Simulation summary

At the r2SCAN+rVV10 level, Ge4Te3I2 in No. 8 shows an electron effective mass of 0.49 electron masses. According to r2SCAN+rVV10, Ca2AsCl in No. 166 has a density of 3.03 g/cm³, an energy above competing phases of 24 meV/atom and a cohesive energy of 4.15 eV/atom. According to Boltzmann transport at a constant relaxation time (r2SCAN's bands fitted to HSE06's, with spin-orbit coupling), Sr2AlVO6 in Fm-3m (temperature: 600, bands: hse06, doping: 21) has a Seebeck coefficient with 10²¹ holes per cm³ at 600 K from the bands alone of 206 μV/K, a conductivity mass with 10²¹ holes per cm³ at 600 K of 1.74 mₑ, a complexity factor with 10²¹ holes per cm³ at 600 K of 4.9, a peak power factor with holes at 600 K for 10 fs of 68.6 μW/(cm K²), a peak power factor with holes at 600 K for 10 fs along the best axis of 68.6 μW/(cm K²) and a ratio of the best axis's peak power factor with holes at 600 K to the worst axis's at that doping of 1.0. According to PBEsol, for the best-conducting or the mean polarisation, CaCdSn2 in No. 123 (wavelength: 532, thickness: 10) has an energy of the lowest plasmon for the best-conducting or the mean polarisation of 11.93 eV. According to DFT-r2SCAN, K2AcNb3O9 in No. 123 has a volume of 13.2 Å³ per atom. At the r2SCAN+D4 level, CuHS in No. 31 shows a magnetic moment of 0.00 μB per atom. According to r2SCAN+rVV10, SnCl3 in No. 146 (remark: with a line 94% as strong at 287 cm⁻¹) has a strongest Raman line between 150 and 450 cm⁻¹ of 315 cm⁻¹. According to r2SCAN+U, RaNiO3 in No. 194 has a density of 7.90 g/cm³ and an energy above competing phases of -83 meV/atom. At the r2SCAN+rVV10 level, Na11Ni4Ga2Al in P-4m2 shows a calculated band gap of 0.00 eV. At the isotropic Eliashberg theory in PBEsol level, RaBaPt in R3m shows a superconducting temperature by isotropic Eliashberg theory of 0.0 K. According to r2SCAN+rVV10, for the best-conducting or the mean polarisation, KTh2Se6 in No. 71 (remark: above a zero of ε1 at 2.55 eV that is too damped to count) has an energy of the lowest plasmon for the best-conducting or the mean polarisation of 14.71 eV. At the DFT-r2SCAN level, KGaAl in No. 129 shows a calculated band gap of 0.00 eV.